First-principles data

1. FeGePb (space group P4/mbm): MS-PBEl (remark: doubtful: it includes the strain energy of another functional's geometry) relative energy E_rel (reference: Ima2 ordering) -14.59 meV per atom